Calculated properties

1. a single Al adatom at an A step (with a square microfacet) of Re(0001): transition-state theory on r2SCAN+rVV10 (remark: this method missed its lab check on barriers; the prefactor is assumed, and may be tenfold off) exchange rate per path for step descent at 25 °C 45000 s⁻¹, exchange rate per path for step descent at 100 °C 1.7e+06 s⁻¹, exchange rate per path for step descent at 250 °C 1.1e+08 s⁻¹, exchange rate per path for step descent at 400 °C 1.1e+09 s⁻¹